First-principles data

Q: What does LDA give for tin antimonide (SnSb) (Pmna, #53) ((4+4) SL)?
A: The calculated energy band gap is 0.00 eV.
As measured, SnSb (phase not stated) has a band gap of 0 eV (a metal, no gap).